{"formula": "Mg4Rh2Ag3", "sg": "P-3m1", "xc": "r2SCAN meta-GGA", "formation enthalpy [eV per atom]": -0.30}
{"formula": "ZrNiCuSi2", "sg": "I-4m2", "xc": "r2SCAN+rVV10", "formation enthalpy [eV per atom]": -0.72}